Formula  Symmetry  Functional  Result
GeSeS  P2₁/c  Boltzmann equation in r2SCAN+D4  relative coherence contribution to the lattice thermal conductivity at 300 K (BTE, r2SCAN) 4.22 %; isotropic average of the lattice thermal conductivity tensor at 300 K (Boltzmann transport, r2SCAN meta-GGA) 1.75 W/m·K; mode-averaged phonon linewidth normalized by frequency at 300 K in r2SCAN with van der Waals corrections 1.4 %; worst-direction phonon thermal conductivity k_ph at 300 K (Boltzmann transport, r2SCAN) 0.58 W/m·K; lattice thermal conductivity anisotropy κ_max/κ_min at 300 K (dispersion-corrected r2SCAN) 5.45
Cd₅SeS₄  R3m  Boltzmann equation in r2SCAN+rVV10  relative coherence contribution to the lattice thermal conductivity at 300 K (BTE, r2SCAN) 2.43 %; max/min LTC anisotropy at 300 K (DFT-r2SCAN + BTE) 1.30; worst-direction phonon thermal conductivity k_ph at 300 K (Boltzmann transport, r2SCAN) 5.09 W/m·K; ⟨Γ/ω⟩ (phonon BTE, r2SCAN, 300 K) 1.29 %; isotropic average of the lattice thermal conductivity tensor at 300 K (Boltzmann transport, r2SCAN meta-GGA) 6.12 W/m·K
Ba₃Cr₂S₆  R-3c  Boltzmann equation in r2SCAN  relative coherence contribution to the lattice thermal conductivity at 300 K (BTE, r2SCAN) 11.06 %; ⟨Γ/ω⟩ (phonon BTE, r2SCAN, 300 K) 2.23 %
Cu₂AlBS₄  I-4  Boltzmann equation in r2SCAN  relative coherence contribution to the lattice thermal conductivity at 300 K (BTE, r2SCAN) 2.05 %; max/min LTC anisotropy at 300 K (DFT-r2SCAN + BTE) 1.21; worst-direction phonon thermal conductivity k_ph at 300 K (Boltzmann transport, r2SCAN) 6.60 W/m·K; ⟨Γ/ω⟩ (phonon BTE, r2SCAN, 300 K) 2.02 %; orientationally averaged κ_lat at 300 K from r2SCAN 7.07 W/m·K